DFT results

HSE06 run on SnGaAgSc (Pmmm, No. 47) finished: min. optical phonon freq. at Γ (imag. as negative) = 63.36 1/cm
HSE06 run on BaNi3Zn2 (P6/mmm) finished: min. optical phonon freq. at Γ (imag. as negative) = 21.64 1/cm
PET-OMat-S (machine-learned potential) run on Pt₃Sc₂Ca (P4/mmm, No. 123) finished: min. optical phonon freq. at Γ (imag. as negative) = 51.27 1/cm
PBEsol run on Mo₄Zr₃HfN₄ (I4mm, No. 107) finished: min. optical phonon freq. at Γ (imag. as negative) = 127.6 1/cm
HSE06 run on CuBSSe (Cc) finished: min. optical phonon freq. at Γ (imag. as negative) = 85.07 1/cm
N12 run on Ir₂CaSiGe (I4mm, No. 107) finished: min. optical phonon freq. at Γ (imag. as negative) = 123.9 1/cm
PBEsol run on CdAu₂SiTe₄ (I4̄, No. 82) finished: min. optical phonon freq. at Γ (imag. as negative) = 18.25 1/cm
HSE06 run on Al₄CuPtRh₂ (R3̄m, No. 166) finished: min. optical phonon freq. at Γ (imag. as negative) = 79.44 1/cm
PET-MAD-S 1.6+D3(BJ) (machine-learned potential) run on Ba₂HFBr₂ (P4̄m2, No. 115) finished: min. optical phonon freq. at Γ (imag. as negative) = 75.44 1/cm
PET-OMat-S (machine-learned potential) run on VCoGe (F-43m) finished: min. optical phonon freq. at Γ (imag. as negative) = 245.2 1/cm, κ_l,avg (300 K) = 22.40 W/mK, orientation-averaged phonon thermal conductivity at 300 K for isotopically pure material = 23.49 W/mK
LDA run on CaSr3S4 (P4/mmm) finished: min. optical phonon freq. at Γ (imag. as negative) = 63.64 1/cm, direction-averaged optical dielectric constant = 5.088, mean long-wavelength refractive index = 2.256, linear birefringence (e-ray index minus o-ray index) = 0.002
r²SCAN+D3(BJ) run on RaLi₂SiS₄ (I4̄2m, No. 121) finished: min. optical phonon freq. at Γ (imag. as negative) = 81.61 1/cm, direction-averaged optical dielectric constant = 4.235, mean long-wavelength refractive index = 2.058, linear birefringence (e-ray index minus o-ray index) = 0.017